Computed values

According to DFT-PBEsol, trigonal Cu2Al3(0001) surface (space group No. 164) (10.1 Å film) has a density of states within about 0.2 eV of the Fermi level of 0.425 states/eV per atom. According to DFT (LDA), a thin (110)-oriented layer of AuPt (about 8 Å thick) has a density of states within about 0.2 eV of the Fermi level of 0.877 states/eV per atom. At the DFT (LDA) level, the (001) surface of Te (space group Pm-3m) (19.2 Å film) shows a density of states within about 0.2 eV of the Fermi level of 0.623 states/eV per atom. At the DFT-PBEsol level, a thin (110)-oriented layer of iron monoaluminide (about 8 Å thick) shows a density of states within about 0.2 eV of the Fermi level of 0.977 states/eV per atom, a spin polarisation near the Fermi level of -58.74 % and a largest spin moment on one atom of 2.140 μB. At the revPBE level, monoclinic AgCu2Sn(010) surface (space group No. 11) (8.9 Å film) shows a density of states within about 0.2 eV of the Fermi level of 0.299 states/eV per atom. At the DFT-PBEsol level, a 2D sheet of trigonal CrSeTe (space group No. 156) (3 layers) shows a density of states within about 0.2 eV of the Fermi level of 0.532 states/eV per atom, a spin polarisation near the Fermi level of 63.51 % and a largest spin moment on one atom of 2.463 μB. At the DFT-PBEsol level, hexagonal hafnium mononitride(10-10) surface (space group No. 194) (5.4 Å film) shows a density of states within about 0.2 eV of the Fermi level of 0.342 states/eV per atom. At the DFT (LDA) level, the (110) surface of InGa (space group Pm-3m) (7.5 Å film) shows a density of states within about 0.2 eV of the Fermi level of 0.466 states/eV per atom. According to DFT-PBEsol, tetragonal ZrCuSiAs(100) surface (space group No. 129) (5.5 Å film) (remark: doubtful: the k-mesh, or the interpolation on it, may be too coarse) has a density of states within about 0.2 eV of the Fermi level of 0.605 states/eV per atom. According to rev-vdW-DF2, a thin (001)-oriented layer of thorium monoantimonide (about 13 Å thick) has a density of states within about 0.2 eV of the Fermi level of 0.793 states/eV per atom. At the DFT-PBE level, bcc molybdenum(110) surface (13.4 Å film) shows a density of states within about 0.2 eV of the Fermi level of 0.835 states/eV per atom. At the DFT (LDA) level, orthorhombic WMo2(010) surface (space group No. 65) (19.8 Å film) shows a density of states within about 0.2 eV of the Fermi level of 0.668 states/eV per atom. At the DFT (LDA) level, monoclinic GeSiC(010) surface (space group No. 12) (6.9 Å film) shows a density of states within about 0.2 eV of the Fermi level of 0.259 states/eV per atom. According to PBE+D3(BJ), a 2D sheet of hexagonal tantalum(IV) telluride (space group No. 194) (4 layers) has a density of states within about 0.2 eV of the Fermi level of 0.654 states/eV per atom. At the RPBE level, hcp platinum(11-20) surface (space group No. 194) (9.7 Å film) (remark: doubtful) shows a density of states within about 0.2 eV of the Fermi level of 1.670 states/eV per atom. At the DFT-PBE level, a thin (10-10)-oriented layer of ruthenium metal (about 7 Å thick, with Pt for the outermost Ru) (remark: doubtful) shows a density of states within about 0.2 eV of the Fermi level of 1.209 states/eV per atom. At the AM05 level, alpha-moly disilicide(110) surface (space group No. 139) (6.8 Å film) shows a density of states within about 0.2 eV of the Fermi level of 0.560 states/eV per atom. At the DFT-PBEsol level, orthorhombic carborundum(100) surface (space group No. 51) (4.5 Å film) shows a density of states within about 0.2 eV of the Fermi level of 0.474 states/eV per atom. According to DFT-r2SCAN, trigonal Hf2TiC3(10-10) surface (space group No. 164) (8.4 Å film) has a density of states within about 0.2 eV of the Fermi level of 0.494 states/eV per atom. According to DFT (LDA), orthorhombic FeCoNi(010) surface (space group No. 44) (8.7 Å film) (remark: doubtful) has a density of states within about 0.2 eV of the Fermi level of 1.300 states/eV per atom. According to DFT-PBEsol, orthorhombic zirconium diphosphide(010) surface (space group No. 62) (7.0 Å film) has a density of states within about 0.2 eV of the Fermi level of 0.304 states/eV per atom. According to PBE+rVV10L, monoclinic HfTaTe4 (space group No. 10) has a density of states within about 0.2 eV of the Fermi level of 0.492 states/eV per atom. According to optB88-vdW, rhombohedral CdSnPAs(11-20) surface (space group No. 160) (6.4 Å film) (remark: doubtful) has a density of states within about 0.2 eV of the Fermi level of 0.355 states/eV per atom. According to DFT-PBE, orthorhombic MoFeP(010) surface (space group No. 62) (3.6 Å film) (remark: doubtful) has a density of states within about 0.2 eV of the Fermi level of 1.031 states/eV per atom.